compound	method	remark	distance to the nearest W atom (at the easiest hop's saddle) [Å]	height above the clean surface's outermost atom (at the easiest hop's saddle) [Å]	Bader charge (at the easiest hop's saddle) [e]	magnitude of its Hirshfeld spin moment (at the easiest hop's saddle) [μB]
Ru monomer on W(110) with a quarter of the first-layer atoms replaced by Zr	r²SCAN+rVV10	the added element's arrangement is assumed	2.25	1.62	-0.65	0.00